{"formula": "Co substituting for Ni at the Σ3 (112)[1-10] symmetric tilt grain boundary in CsCl-type NiAl", "case": "2.49 solute atoms per nm²", "xc": "LDA + Landauer transport", "remark": "the same calculation in r2SCAN missed its lab check on pure metals' clean boundaries; the solute hardly binds there; the solute's site lies off the boundary plane; what a magnetic solute adds depends strongly on the functional; the functionals differ on the solute's moment; may not be converged; its magnetic state is unsure", "solute contribution to the specific grain boundary resistance [fΩ m²]": 0.072, "RA product [fΩ m²]": 0.346, "average reflection probability R [%]": 26.7, "Landauer G/A [×10¹⁵ S/m²]": 0.7708}
{"formula": "Zn at the (114)[1-10] Σ9 STGB of bcc Mo", "case": "substitutional solute on the Mo site, 4.75 atoms nm⁻²", "xc": "LAK + Landauer transport", "remark": "the same calculation in r2SCAN missed its lab check on pure metals' clean boundaries; may not be converged", "solute contribution to the specific grain boundary resistance [fΩ m²]": 0.080, "RA product [fΩ m²]": 1.04, "average reflection probability R [%]": 55.2, "Landauer G/A [×10¹⁵ S/m²]": 0.5312}